Calculated properties

BLYP gives Zn2LaSrSi2 [No. 164] ((0001) in-plane biaxial strain of +2.25%, no out-of-plane cell relaxation) a density of states within about 0.2 eV of the Fermi level of 0.404 states/eV per atom, an energy relative to the unstrained cell of 11.64 meV/atom and a mean in-plane stress, positive in tension of 3.071 GPa.